Within DD-PBE0 on HSE06 geometries, Se on O's site in monoclinic ZrO2 (P21/c) (charge +3, spin 1/2, on the O site with 3 Zr at a mean 2.09 Å, about C1 symmetry, nucleus: Zr with 7 O at 2.03 to 2.30 Å and 1 Se at 3.54 Å, 3.54 Å from the atom with the most spin) (remark: this charge is never the stable one; the sign means little, as η is near 1) is found to have a ⁹¹Zr nuclear quadrupole coupling constant (NQCC) of 25.9 MHz.